Computed values

[ωB97M-V//ωB97X-D3(BJ)] gas-phase reaction GeH(GeH3)⁻ → GeH⁻ + GeH3 (remark: not checked against measurements): dissociation energy at 0 K = 2.76 eV
[r2SCAN-D4//ωB97X-D3(BJ)] O-atom loss on electron ionization of gaseous PtOF2 (products: PtF2⁺ + O + 2 e⁻) (remark: not checked against measurements): thermochemical threshold energy at 0 K = 14.26 eV
[DD-PBE0] N_O defect in a-In-Ga-Zn-O with a cation ratio of In:Ga:Zn = 4:2:3, at an O site originally bonded to In at 2.05 Å, In at 2.10 Å, In at 2.11 Å (remark: a learned potential made the glass; not checked against measurements, and a related check on crystals missed; a single hole may be bound too weakly; one site in one model): effective correlation energy U = 1.04 eV
[r2SCAN] amorphous mixed oxide of indium, gallium and zinc in the atomic proportions 3:1:1, O atom (bonded to 3 In; to 4 In without the defect; 1.74 Å from the defect) at an O vacancy (charge +2; the missing O was bonded to 3 In; nearest metals In at 2.2 Å, In at 2.2 Å, In at 2.7 Å, In at 3.4 Å and In at 3.6 Å) (remark: such values missed their lab check; a learned potential made the glass; includes a lasting rearrangement of the glass): quadrupole coupling C_Q of ¹⁷O = 6.17 MHz, field-gradient asymmetry η = 0.66
[harmonic transition-state theory on rev-vdW-DF2] surface reaction CH3C(CH)CHC(CH3)CH2O(ads) + O(ads) → CH3C(C)CHC(CH3)CH2O(ads) + OH(ads) on Ru(10-11) (remark: this method missed its lab check on barriers): log10 of the forward rate constant in s⁻¹ (200 °C, per site at unit coverages) = 0.5, log10 of the forward rate constant in s⁻¹ (300 °C, per site at unit coverages) = 2.8, log10 of the forward rate constant in s⁻¹ (400 °C, per site at unit coverages) = 4.4, log10 of the backward rate constant in s⁻¹ (300 °C, per site at unit coverages) = 3.4
[HSE06] zinc-blende InAs [No. 216], silicon dopant on an indium site (Si_In), charge +1: distance from Si to As (the 4 nearest As) = 2.42 Å, stretching force constant between Si and As (the 4 nearest As) = 5.4 eV/Å²
[binary-encounter-Bethe (BEB) theory on Hartree-Fock orbitals with an ωB97M-V threshold] gaseous Ir(OAc)3, name: tris(acetato)iridium (remark: not checked against measurements; Hartree-Fock's electronic state may differ from DFT's): total electron-impact ionization cross section at 70 eV = 24.8 Å², total electron-impact ionization cross section at 100 eV = 25.3 Å², total electron-impact ionization cross section at 200 eV = 21.5 Å², total electron-impact ionization cross section at 500 eV = 13.3 Å², total electron-impact ionization cross section at 1000 eV = 8.26 Å²
[HSE06 on r2SCAN+rVV10 geometries] freestanding HfO2 membrane with (101) faces and 8 cation layers, derived from the polar oIII polymorph (Pca2_1), polar axis c, with 1 × (F⁻ added on the positive face and H⁺ added on the negative face) per 36 Å² cell (remark: not checked against measurements): surface energy (mean of both faces, relative to the crystal and free HF at 0 K) = 1.1 J/m2, energy relative to the bulk monoclinic (P21/c) phase and free HF at 0 K = 397.1 meV per cation, energy of the crystal that it was cut from relative to the bulk monoclinic (P21/c) phase = 72.4 meV per cation, energy change from the bare film (per pair of charges put on the faces, taking up HF, negative if favorable) = -3.543 eV